First-principles data

r2SCAN+rVV10 run on Ag4SnSe4 (space group Cmcm) finished: magnetic moment = 0.00 μB/atom
r²SCAN run on TcFe6Ge (space group Cmmm) finished: magnetic moment = 2.01 μB/atom
r2SCAN+rVV10 run on InSbTe2 (space group R-3m) finished: magnetic moment = 0.00 μB/atom
r2SCAN+U run on MgPt3O6 (space group Cmmm) finished: magnetic moment = 0.00 μB/atom
r2SCAN+rVV10 run on Bi4MgSe7 (space group P-3m1) finished: magnetic moment = 0.00 μB/atom
r²SCAN run on Ag2FeGeS4 (space group Pmn21) finished: magnetic moment = 0.00 μB/atom
r²SCAN run on Sc4NiIr2 (space group I4/mmm) finished: magnetic moment = 0.00 μB/atom
r²SCAN run on Y3Cu5 (space group Cmcm) finished: magnetic moment = 0.00 μB/atom
PBEsol run on SrAg2Bi2 (space group P4/nmm) finished: magnetic moment = 0.00 μB/atom
r²SCAN run on YCo2Ga3 (space group P6/mmm) finished: magnetic moment = 0.00 μB/atom
r2SCAN+rVV10 run on ScNbNi2Sn2 (space group R3m) finished: magnetic moment = 0.00 μB/atom
r²SCAN run on HfTi2Sb (space group P42/mmc) (remark: the magnetic order is undecided) finished: magnetic moment = 0.57 μB/atom
r²SCAN run on Nb2As4O11 (space group P-1) finished: magnetic moment = 0.00 μB/atom
r²SCAN run on SrAuP (space group P63/mmc) finished: magnetic moment = 0.00 μB/atom
r²SCAN run on CrTiVTe4 (space group Cm) finished: magnetic moment = 1.00 μB/atom
r²SCAN run on Pd5BiAs (space group P4/mmm) finished: magnetic moment = 0.00 μB/atom
PBEsol run on lanthanum hafnate pyrochlore finished: magnetic moment = 0.00 μB/atom
r2SCAN+rVV10 run on PdSn2 (space group I41/acd) finished: magnetic moment = 0.00 μB/atom
r²SCAN run on Ba2Mg6Si3 (space group P-62m) finished: magnetic moment = 0.00 μB/atom
HSE06 run on Ag2GaBO4 (space group I-4) finished: magnetic moment = 0.00 μB/atom
r²SCAN run on ThRe2Si2 (space group Imma) finished: magnetic moment = 0.00 μB/atom
HSE06+D3 run on Cu2BeSnTe4 (space group I-4) finished: magnetic moment = 0.00 μB/atom
r²SCAN run on Ca2Nb2O7 (space group Fd-3m) finished: magnetic moment = 0.00 μB/atom
HSE06 run on Ba8Zr3Sb4O24 (space group P-3m1) finished: magnetic moment = 0.00 μB/atom